Formula, Space group, Method, Remark, Result
molybdenum manganese boride (Mo2MnB2), Immm, r²SCAN, -, ⟨μ_spin(Mn)⟩ including induced moments 2.22 μ_B
strontium gold oxide (Sr4AuO6), R-3c, r²SCAN, -, ⟨μ_spin(Au)⟩ including induced moments 0.99 μ_B
Cs2MnP4O12, P21/c, r²SCAN+U, -, ⟨μ_spin(Mn)⟩ including induced moments 5 μ_B
niobium technetium oxide (NbTcO4), I41md, r²SCAN, -, ⟨μ_spin(Tc)⟩ including induced moments 1.59 μ_B
C24H24Cl6Cu2N4O8, P-1, r²SCAN+rVV10, -, ⟨μ_spin(Cu)⟩ including induced moments 1 μ_B
rubidium strontium titanium fluoride (RbSrTiF6), Imma, r²SCAN+U, -, ⟨μ_spin(Ti)⟩ including induced moments 1 μ_B
strontium bismuth nickel oxide (Sr5BiNi2O10), I4/mmm, r²SCAN, -, ⟨μ_spin(Ni)⟩ including induced moments 0.50 μ_B
double perovskite Ca2FeSbO6, -, r²SCAN+U, -, ⟨μ_spin(Fe)⟩ including induced moments 5 μ_B
niobium chromium gallium carbide (NbCrGaC), P-3m1, r²SCAN, -, ⟨μ_spin(Cr)⟩ including induced moments 2.22 μ_B
yttrium iron nickel silicide (YFeNiSi2), I-4m2, r²SCAN, -, ⟨μ_spin(Fe)⟩ including induced moments 1.83 μ_B
V4MnRu3 intermetallic, P4/mmm, r²SCAN, -, ⟨μ_spin(Mn)⟩ including induced moments 2.15 μ_B
ScMg4Ag intermetallic, P4/mmm, r²SCAN, -, ⟨μ_spin(Sc)⟩ including induced moments 0.67 μ_B
cadmium gallium chromium oxide (Cd2Ga3CrO8), R-3m, r²SCAN+U, -, ⟨μ_spin(Cr)⟩ including induced moments 3 μ_B
bismuth copper oxide (BiCu3O4), Pm-3n, r²SCAN, -, ⟨μ_spin(Cu)⟩ including induced moments 0.66 μ_B
rubidium calcium manganese fluoride (Rb3CaMn2F9), P-3m1, r²SCAN+U, -, ⟨μ_spin(Mn)⟩ including induced moments 5 μ_B
EuAl2Se4, Cccm, r²SCAN+U, -, ⟨μ_spin(Eu)⟩ including induced moments 6.98 μ_B
lithium zinc cobalt fluoride (Li2ZnCoF6), R3, r²SCAN+U, -, ⟨μ_spin(Co)⟩ including induced moments 3 μ_B
Mg2Co2In intermetallic, P4/mbm, r²SCAN, -, ⟨μ_spin(Co)⟩ including induced moments 1.2 μ_B
Sc2Mg5Zr, Amm2, r²SCAN, -, ⟨μ_spin(Zr)⟩ including induced moments 0.53 μ_B
calcium silver fluoride (CaAgF4), I41/a, r²SCAN, -, ⟨μ_spin(Ag)⟩ including induced moments 1 μ_B
NiPd(BO3)2, R-3, r²SCAN+U, -, ⟨μ_spin(Ni)⟩ including induced moments 2 μ_B
copper palladium oxide (CuPd3O6), P1, r²SCAN+U, -, ⟨μ_spin(Cu)⟩ including induced moments 1 μ_B
CoBr2·2H2O, C2/m, r²SCAN+U+rVV10, -, ⟨μ_spin(Co)⟩ including induced moments 3 μ_B
barium iron nitride (Ba3FeN3), P63/m, r²SCAN, "With all its spins parallel, the crystal lies 53 meV per spin above this order in r2SCAN, which is far more than in the model. So its spins don't follow the model, and none of these values can be relied on", ⟨μ_spin(Fe)⟩ including induced moments 2.17 μ_B